formula  case  functional  remark  result
B diffusion along the coincidence interface of Ru(0001) with Ta-terminated WC-type TaN(0001)  lattices matched 16:13 by surface cells, in-plane rotation 13.9°, TaN lattice strained to fit by 2.2% and 2.2%  RPBE  the same calculation in r2SCAN missed its lab check; an idealized interface  migration barrier of the interstitial B (along [2-1-10]) 2.55 eV; migration barrier of the interstitial B (along [01-10]) 2.55 eV
B diffusion along the Σ9 (221)[1-10] symmetric tilt grain boundary in fcc Ir  -  r²SCAN  this method missed its lab check  migration barrier of the interstitial B (along [1-10]) 0.31 eV; migration barrier of the interstitial B (along [11-4]) 3.35 eV